Computed values

Within HSEsol, Y2SiTe (P4/mmm, No. 123) is found to have a computed energy gap of 0.00 eV.
TiIrRhSn (I-4m2) was studied in r2SCAN meta-GGA, where its computed energy gap equals 0.00 eV.
Within HSE06 hybrid DFT, Al3NPAs (Imm2) (-2% biaxial strain in the (001) plane) is found to have a computed direct band gap of 0.901 eV.
Within DFT (PBEsol), Cd2Sn2As2BiSb (C2, No. 5) (uniaxial ε_[100] = +2.4%, ε⊥ = 0) is found to have a computed energy gap of 0.00 eV.
Within PET-OMAD-S (machine-learned potential), Cu4AlGaS6 (Cm) (-1.2% biaxial strain in the (001) plane) is found to have a minimum optical phonon frequency ω_min at the Γ point (imaginary modes negative) of 63.83 cm-1.
ScCd2BiO6 (R3, No. 146) (fixed ScZn2BiO6 cell) was studied in HSE06 hybrid DFT, where its computed direct band gap equals 3.330 eV.
Within HSE06 hybrid DFT, Co3ZnC (Pm-3m) is found to have a magnetic moment of 1.13 Bohr magnetons per atom.
Within PBEsol on HSE06 bands + SOC, InBN2 (P-4m2, No. 115) (under uniaxial strain of +3% in the [001] direction) is found to have an electron mobility averaged over all directions at 300 K of 797.9 cm²/(V s), a longitudinal electron mobility (parallel to stress, 300 K) of 777.0 cm²/(V s), an electron mobility μe at 300 K averaged over directions normal to the stress axis of 808.3 cm²/(V s), a μh (300 K, directional average) of 70.67 cm²/(V s), a μp (∥ stress, 300 K) of 66.39 cm²/(V s) and an average hole mobility perpendicular to the stress at 300 K of 72.82 cm²/(V s).